- single F-for-O substitution in a low-density model of amorphous InGaZnO₄ at 5.53 g/cm³, parent site O, CN = 4: Ga (1.87 Å), In (2.11, 2.24, 2.42 Å): HSE06 (relaxed in HSE06) (remark: a learned potential made the glass; not checked against measurements; one site in one model; includes a lasting rearrangement of the glass) Fermi level, counted upwards from the conduction band minimum, at which the ion takes two electrons and parts into a neutral O vacancy and a distant ion (charge +1) 0.47 eV
- amorphous indium zinc oxide (2:1 In:Zn) with one O replaced by F, mean value over the sites: HSE06 (remark: a learned potential made the glass; not checked against measurements; the sites that gave a value needn't be typical; some of the neutral vacancies are shallow in r2SCAN, and may ionise in a larger cell) Fermi level, counted upwards from the conduction band minimum, at which the ion takes two electrons and parts into a neutral O vacancy and a distant ion (charge +1) 0.88 eV
- substitutional fluorine impurity (F_O) in amorphous In-Ga-Zn-O of composition In:Ga:Zn = 5:1:3, parent site O, CN = 4: Zn (2.10 Å), In (2.10, 2.12, 2.33 Å): HSE06 (remark: a learned potential made the glass; not checked against measurements; one site in one model) Fermi level, counted upwards from the conduction band minimum, at which the ion takes two electrons and parts into a neutral O vacancy and a distant ion (charge +1) 0.75 eV
- substitutional chlorine impurity (Cl_O) in amorphous In-Ga-Zn-O of composition In:Ga:Zn = 2:1:2, mean value over the sites: HSE06 (remark: a learned potential made the glass; not checked against measurements; some of the neutral vacancies are shallow in r2SCAN, and may ionise in a larger cell) Fermi level, counted upwards from the conduction band minimum, at which the ion takes two electrons and parts into a neutral O vacancy and a distant ion (charge +1) 0.54 eV
- Cl on O's site in amorphous In-Ga-Zn oxide (In:Ga:Zn = 3:1:1), at an O site originally bonded to Zn at 2.07 Å, In at 2.12 Å, In at 2.16 Å, In at 2.22 Å: DD-PBE0 (remark: a learned potential made the glass; not checked against measurements; one site in one model) Fermi level, counted upwards from the conduction band minimum, at which the ion takes two electrons and parts into a neutral O vacancy and a distant ion (charge +1) 0.11 eV
- substitutional fluorine impurity (F_O) in amorphous In-Ga-Zn-O of composition In:Ga:Zn = 1:1:2, O site, first coordination shell in the undefected structure: 2 Ga (1.79, 1.85 Å) + 1 Zn (1.94 Å): DD-PBE0 (remark: a learned potential made the glass; not checked against measurements; one site in one model; it settled at another place or with other bonds) Fermi level, counted upwards from the conduction band minimum, at which the ion takes two electrons and parts into a neutral O vacancy and a distant ion (charge +1) -0.21 eV
- amorphous gallium zinc oxide (1:1 Ga:Zn) with one O replaced by F, parent site O, CN = 4: Ga (1.89 Å), Zn (1.94, 1.97, 2.05 Å): HISS (remark: a learned potential made the glass; not checked against measurements; one site in one model; includes a lasting rearrangement of the glass) Fermi level, counted upwards from the conduction band minimum, at which the ion takes two electrons and parts into a neutral O vacancy and a distant ion (charge +1) -0.60 eV
- Cl on O's site in amorphous In-Ga-Zn oxide (In:Ga:Zn = 1:3:6), mean over sites: DD-PBE0 (remark: a learned potential made the glass; not checked against measurements; some of the neutral vacancies are shallow in r2SCAN, and may ionise in a larger cell) Fermi level, counted upwards from the conduction band minimum, at which the ion takes two electrons and parts into a neutral O vacancy and a distant ion (charge +1) -0.14 eV